DFT results

Compound & Space group & Theory & Formation energy from the elements [eV per atom] \\
\hline
Zr3TiN4 & R-3m & r2SCAN+rVV10 & -1.98 \\